Computed values

## sigma-5 (210)[001] symmetric tilt grain boundary in fcc Cu with Co impurity, most stable site, one solute atom per 0.86 nm²
r²SCAN results
shortest Co-Cu distance from the solute: 2.46 Å
Bader charge of solute Co: 0.24 e
local magnetic moment of the Co solute from Hirshfeld analysis: 1.89 μ_B
Co solute Voronoi volume: 12.6 Å3